formula & symmetry & case & functional & surface energy [J/m²] \\
\hline
(10-1)-oriented Y6N5 surface & C2/m & - & r²SCAN & 1.10 \\
PbGe3 & P-4m2 & (110) surface & r²SCAN & 0.66 \\